the calcium copper niobium oxide Ca₂CuNbO₆ (space group #14) was studied in r²SCAN, where its magnetic moment equals 0.00 Bohr magnetons per atom.